Computed values

With r²SCAN, we obtain for Sr₂InNbO₆ (P4/mmm) a computed bandgap energy of 0.5 eV.